Simulation summary

According to r²SCAN, Moᵢ in monoclinic GaAl₇N₈ in No. 8 (ordered phase of the alloy) has a distance from the Mo atom to its nearest neighbour, N (charge +3) of 2.05 Å, a distance from the Mo atom to its nearest neighbour, N (charge +2) of 2.06 Å, a distance from the Mo atom to its nearest neighbour, N (charge +1) of 2.17 Å, a distance from the Mo atom to its nearest neighbour, N (charge 0) of 2.22 Å, a distance from the Mo atom to its nearest neighbour, N (charge -1) of 2.26 Å and a distance from the Mo atom to its nearest neighbour, N (charge -2) of 2.26 Å.
According to DD-RSH-CAM, interstitial Mo in wurtzite AlN in P63mc (remark: the guest may have taken a host atom's site) has a distance from the Mo atom to its nearest neighbour, N (charge +5) of 1.78 Å and a distance from the Mo atom to its nearest neighbour, N (charge +4) of 1.90 Å.